## La₂Co₃RuGe₄ in C222, Rh_Co (site 2 of 3), 1 out of 9
r²SCAN results
substitutional energy: -1.01 eV

## monoclinic NiWO₄, Fe_Ni, 1 out of 4
r²SCAN results
remark: doubtful: it includes the strain energy of another functional's geometry
substitutional energy: -0.25 eV

## B₂PSb in R3m, Si_P (site 2 of 2), 1 out of 18
HSE results
remark: doubtful: it includes the strain energy of another functional's geometry
substitutional energy: 0.80 eV

## V3Mo4 in R-3, Hf substituting for Mo (next to 2 Mo and 6 V), 1 in 16
HSE results
substitutional energy: 1.04 eV

## Sr₂ZrAlO₆ in Fm3̄m, Hf_Zr, 1 out of 4
WC results
remark: doubtful: it includes the strain energy of another functional's geometry
substitutional energy: -0.44 eV

## Cu3PSe4 in I-42m, As substituting for P, 1 in 4
r2SCAN+D3(BJ)-ATM results
substitutional energy: 0.17 eV

## ScIn2AlN4 in Amm2, Hf substituting for Sc, 1 in 4
GGA-PBEsol results
substitutional energy: 0.47 eV

## Zr₂SnS₆ in P3̄m1, Se_S (site 3 of 3), 1 out of 24
PET-OMat-S+D3(BJ) (machine-learned potential) results
substitutional energy: 0.51 eV

## Ni₈AgCu₄Sn₃ in Pmmm, Mn_Ni (next to 2 Ag, 4 Cu, 4 Ni and 2 Sn), 1 out of 16
r2SCAN+rVV10 results
substitutional energy: -0.01 eV

## stannite Cu2ZnSiTe4 in I-42m, Au substituting for Zn, 1 in 4
HSE results
remark: doubtful: it includes the strain energy of another functional's geometry
substitutional energy: 1.29 eV

## MnGaGe in P4/nmm, Al_Ga, 1 out of 8
PET-OMat-S (machine-learned potential) results
substitutional energy: -0.25 eV

## akimotoite (MgSiO3) in R-3, Sb substituting for Si, 1 in 8
WC results
remark: doubtful: it includes the strain energy of another functional's geometry
substitutional energy: 7.03 eV

## Hf2ZrTiSe8 in P2/m, Y substituting for Hf, 1 in 6
r2SCAN+rVV10 results
remark: doubtful: it includes the strain energy of another functional's geometry
substitutional energy: -0.19 eV

## hexagonal Sb₂Te, S_Te (3-fold site), 1 out of 12
HSE06+D3(BJ) results
substitutional energy: -0.08 eV

## Ca₂PdAl₃ in P6₃/mmc, Na_Ca, 1 out of 12
r²SCAN results
substitutional energy: 0.93 eV

## HfSn₂PtSe₈ in P3m1, Nb_Sn (site 1 of 2), 1 out of 6
SCAN+rVV10 results
remark: doubtful: it includes the strain energy of another functional's geometry
substitutional energy: -1.24 eV

## Y2AuP2O in C2/m, Cl substituting for O, 1 in 6
r²SCAN results
substitutional energy: 3.49 eV

## BaPd₆Ge₄ in P6̄m2, Zn_Ge (9-fold site), 1 out of 12
HSE results
remark: doubtful: it includes the strain energy of another functional's geometry
substitutional energy: 0.00 eV

## stannite-type Cu₂HgSiTe₄, Mo_Si, 1 out of 5
SevenNet-l3i5 (machine-learned potential) results
substitutional energy: 1.59 eV

## TiPt₅P in P4/mmm, Te_P, 1 out of 4
r²SCAN results
substitutional energy: 2.62 eV

## HfTiSe2Te2 in P3m1, Sb substituting for Te (site 1 of 4), 1 in 12
r2SCAN+D3(BJ)-ATM results
substitutional energy: 1.40 eV

## K₂PbHgCl₆ in R3, Ba_K (site 2 of 2), 1 out of 6
r2SCAN+rVV10 results
remark: doubtful: it includes the strain energy of another functional's geometry
substitutional energy: -2.12 eV

## CuInTe2 in I-42d, Sc substituting for Cu, 1 in 8
r²SCAN results
remark: doubtful
substitutional energy: -0.66 eV

## CaPtZnAl₂ in I4mm, Mg_Zn, 1 out of 9
LDA results
remark: doubtful: it includes the strain energy of another functional's geometry
substitutional energy: 0.74 eV

## Sc₃Rh₄Ga in R3̄m, Cu_Rh (8-fold site), 1 out of 16
r2SCAN+SOC results
substitutional energy: 1.84 eV

## AuSn₄Sb₃ in Pmn2₁, In_Sn (site 1 of 3), 1 out of 16
r2SCAN+SOC results
remark: doubtful: it includes the strain energy of another functional's geometry
substitutional energy: -0.22 eV

## Cs2NbSeCl5 in I4mm, Br substituting for Se, 1 in 4
r2SCAN+D3(BJ)-ATM results
substitutional energy: -0.91 eV

## Ti₅ZnGa₂ in C2/m, Au_Zn, 1 out of 4
PET-OMAD-S (machine-learned potential) results
substitutional energy: -0.60 eV

## In4AlP3As2 in Cm, Si substituting for As, 1 in 6
GGA-PBEsol results
remark: doubtful
substitutional energy: 1.63 eV

## CuGaW₂O₈ in C2/c, F_O (next to 1 Cu and 2 W), 1 out of 32
r²SCAN results
substitutional energy: 0.40 eV

## La₂Au₃Zn₄Ga in P4̄m2, Al_Zn (site 1 of 3), 1 out of 16
GGA-PBEsol results
substitutional energy: -0.52 eV

## Nb5Si2P in Fmmm, Zn substituting for Si, 1 in 8
HSE results
substitutional energy: 1.28 eV